Computed values

tetragonal ScGaAl2N4 (P4mm, no. 99), at 4 GPa
functional: DFT (PBEsol)
remark: without LO-TO splitting
highest-frequency Γ mode without LO–TO splitting: 756 cm⁻¹

K2TaNbO6 (Imm2), -2% biaxial strain in the (010) plane
functional: DFT (PBEsol)
remark: without LO-TO splitting
highest-frequency Γ mode without LO–TO splitting: 945 cm⁻¹

rhombohedral BaPdH2 (R-3m, no. 166)
functional: DFT (PBEsol)
remark: without LO-TO splitting
highest-frequency Γ mode without LO–TO splitting: 1815 cm⁻¹

Ba3SSe2 (Immm)
functional: DFT (r2SCAN)
remark: without LO-TO splitting
highest-frequency Γ mode without LO–TO splitting: 179 cm⁻¹

tetragonal PbGe7 (I-42m, no. 121)
functional: DFT (PBEsol)
remark: without LO-TO splitting
highest-frequency Γ mode without LO–TO splitting: 271 cm⁻¹

tetragonal BaZn2GeGa (I4mm, no. 107)
functional: hybrid DFT (HSE06)
remark: without LO-TO splitting
highest-frequency Γ mode without LO–TO splitting: 191 cm⁻¹

rhombohedral In3GaP3Sb (R3m, no. 160)
functional: DFT (PBEsol)
remark: without LO-TO splitting
highest-frequency Γ mode without LO–TO splitting: 346 cm⁻¹

tetragonal Na3H2At (I4/mmm, no. 139), +2% biaxial strain in the (001) plane
functional: DFT (r2SCAN)
remark: without LO-TO splitting
highest-frequency Γ mode without LO–TO splitting: 783 cm⁻¹